AsSbSeTe2 (space group Cm) was studied in DFT-HSE06 (remark: doubtful: the step to a band edge, which was taken from another method's bands, may not hold here), where its calculated E$_{gap}$ equals 0.47 eV.